DFT results

| Compound | Space group | Case | Theory | Remark | Result |
|---|---|---|---|---|---|
| ZrO2 | Pca21 | interstitial Al | r2SCAN with HSE06 band edges | a lower state may be missing; the host's gap may be too narrow; the carriers probably lie mostly on the host's atoms | transition level above valence band (+3/+1) 4.37 eV; transition level below conduction band (+3/+1) 1.13 eV |
| wurtzite BeO | P63mc | Ta on Be's site | HSE06 | spin-orbit coupling matters here, and is left out; less sure for a partly filled d or f shell; the host's gap may be too narrow | transition level above valence band (+3/+2) 3.24 eV; transition level below conduction band (+3/+2) 6.32 eV; transition level above valence band (+2/+1) 4.36 eV; transition level below conduction band (+2/+1) 5.20 eV; transition level above valence band (+1/0) 6.70 eV; transition level below conduction band (+1/0) 2.86 eV |
| freestanding 1T-PtS2 monolayer with one Bi adatom | - | - | HSE06 | the defect holds the carrier little better than the perfect sheet does; such values missed their lab check | transition level above valence band (+2/+1) -0.22 eV; transition level below conduction band (+2/+1) 2.91 eV; transition level relative to the vacuum level (+2/+1) -7.24 eV |
| Al7ScN8 | Cm | Zr substitutional on Al (ZrAl), an ordered alloy, on the 2a site with 4 N neighbours at a mean 1.91 Å | G0W0 from r2SCAN + r2SCAN relaxation energies | less sure for a partly filled d or f shell; the host's gap may be too narrow; not converged with the cell's size; not checked against measurements | transition level above valence band (+1/0) 4.62 eV |